First-principles data

At the PET-OMAD-S (machine-learned potential) level, Al3 Cu1 (I4/mmm, No. 139) shows a bulk elastic modulus of 89 GPa.